isolated Sc atom on defective free-standing ML 1T-PtS₂ (one V_S, upper S sublayer), at the transition state for passing through / r2SCAN+rVV10 / atom height above the monolayer mid-plane 0.48 Å / QTAIM charge of Sc 1.71 e / Hirshfeld spin population of Sc, N↑ − N↓ 0.09 Bohr magnetons / net magnetic moment (spin) 1 Bohr magnetons / shortest Sc–Pt distance d_min 2.43 Å / shortest Sc–S distance d_min 2.51 Å